DFT results

According to HSE06, interstitial O atom in the vicinity of the a-HfO2/a-In2O3 interface (1.1 Å into the amorphous In2O3 from interface 2, bonded to 2 In + 1 O at charge +2, bonded to 1 Hf + 3 In at charge -2) (remark: one site in one model; its depth differs with its charge; this method missed its lab check) has an isotropic 17O hyperfine parameter at the most spin-polarized atom in charge state +1 of -54.0 MHz. At the HSE06 level, aluminum substituting for hafnium near the interface of amorphous HfO2 on amorphous InGaZn4O7 (1.0 Å into the amorphous HfO2 from interface 1, at a site bonded to 5 O) (remark: one site in one model; this method missed its lab check) shows an isotropic 17O hyperfine parameter at the most spin-polarized atom in charge state 0 of -40.4 MHz. At the HSE06 level, interstitial O near the interface of HfO2/SiO2 on Si(110) (1.1 Å into the amorphous HfO2 from interface 3, the second interface of SiO2 with HfO2, bonded to 3 Hf + 1 O at charge 0, bonded to 2 Hf at charge -2) (remark: one site in one model; this method missed its lab check) shows an isotropic 17O hyperfine parameter at the most spin-polarized atom in charge state -1 of -38.4 MHz. According to HSE06, interstitial O near the interface of ZrO2/SiO2 on Si(001) (0.2 Å into the amorphous SiO2 from interface 3, the second interface of SiO2 with ZrO2, bonded to 1 O + 2 Zr at charge 0, bonded to 2 Zr at charge -2) (remark: one site in one model; the defect moves or rebonds away from this site; its depth differs with its charge; this method missed its lab check) has an isotropic 17O hyperfine parameter at the most spin-polarized atom in charge state -1 of -73.9 MHz. At the HSE06 level, gallium substituting for hafnium near the interface of amorphous HfO2 on amorphous InGaZnO4 (1.7 Å into the amorphous HfO2 from interface 2, at a site bonded to 6 O) (remark: one site in one model; this method missed its lab check) shows an isotropic 17O hyperfine parameter at the most spin-polarized atom in charge state 0 of -76.3 MHz. At the HSE06 level, S substituted for the threefold-coordinated N of a dangling bond backed by three Ga, near the interface of SiO2 with the polar faces of GaN (1.1 Å into the GaN from interface 2, the N face, (000-1), of GaN against SiO2) (remark: one site in one model; this method missed its lab check) shows an isotropic 17O hyperfine parameter at the most spin-polarized atom in charge state +1 of -71.9 MHz. At the HSE06 level, Zn on Al's site near the interface of amorphous Al2O3 on amorphous InGa3Zn2O8 (5.2 Å into the amorphous Al2O3 from interface 1, at a site bonded to 6 O) (remark: one site in one model; this method missed its lab check) shows an isotropic 17O hyperfine parameter at the most spin-polarized atom in charge state 0 of -42.7 MHz.